Simulation summary

We ran r2SCAN on Co₃VY in Pmmn, no. 59 and found that its theoretical density is 6.86 g/cc, its formation energy ΔEcp relative to the most competing phases is 62 meV/atom, its cohesive energy is 4.68 eV atom⁻¹ and its total density of states (TDOS) at EF is 0.64 per eV per atom.
When BeNi₃Si₄ in P-1, no. 2 is calculated with r2SCAN, the theoretical density is 5.19 g/cc, the formation energy ΔEcp relative to the most competing phases is 60 meV/atom, the cohesive energy is 4.93 eV atom⁻¹ and the total density of states (TDOS) at EF is 0.19 per eV per atom.
When NbTc₂ in I4/mmm, no. 139 is calculated with r2SCAN, the theoretical density is 10.30 g/cc, the formation energy ΔEcp relative to the most competing phases is 158 meV/atom, the cohesive energy is 6.43 eV atom⁻¹ and the total density of states (TDOS) at EF is 0.82 per eV per atom.
When CaCu₂O₂ in I4₁/amd, no. 141 is calculated with r2SCAN, the theoretical density is 5.07 g/cc and the cohesive energy is 4.65 eV atom⁻¹.